clean W(110) surface, reaction MoCl5 → MoCl4* + Cl* at a full inhibitor layer of butylamine (bound by BuNH2 → C4H10N* + ½ H2; 6.1 per nm²), less one molecule per cell,, supercell area of 1.48 nm²; r2SCAN+rVV10 (remark: other bonds change too; the inhibitors move aside, over an unknown barrier); reacting Mo-Cl distance at the transition state: 3.31 Å; reacting Mo-W distance at the transition state: 2.66 Å; reacting Cl-W distance at the transition state: 2.45 Å